Simulation summary

When Cu6SnWS8 [P-4m2] is calculated with HSE, the net magnetization is 0.00 μB per atom. We ran r²SCAN+rVV10 on vanadium gallium nitride (V4Ga2N) [I4_1/amd, no. 141] and found that its net magnetization is 0.34 μB per atom. When CaCu2SiSe2S2 [C2] is calculated with r²SCAN, the net magnetization is 0.00 μB per atom. When cerium bismuth sulfide (Ce3Bi2S) [P-3m1, no. 164] is calculated with r²SCAN (remark: the magnetic order is undecided), the net magnetization is 0.24 μB per atom. We ran r²SCAN+U+rVV10 on sidorenkite (Na3Mn(CO3)(PO4)) and found that its net magnetization is 0.00 μB per atom. When CaNdTe2 [P4/nmm] is calculated with r²SCAN (remark: 4f moments left out), the net magnetization is 0.00 μB per atom. We ran r²SCAN on Ba2PtSn6 intermetallic [P-3m1, no. 164] and found that its net magnetization is 0.00 μB per atom. We ran r²SCAN on copper tantalum niobium sulfide (Cu6TaNbS8) [P-4m2, no. 115] and found that its net magnetization is 0.00 μB per atom. We ran r²SCAN on ZrCuSn2 intermetallic [P4/nmm, no. 129] and found that its net magnetization is 0.00 μB per atom. We ran r²SCAN on MgIrO4 [P21/c] and found that its net magnetization is 0.00 μB per atom. We ran r²SCAN on InTe3 [P1] and found that its net magnetization is 0.00 μB per atom. When titanium iron iridium antimonide (Ti2FeIrSb2) [I-42d, no. 122] is calculated with r²SCAN, the net magnetization is 0.17 μB per atom.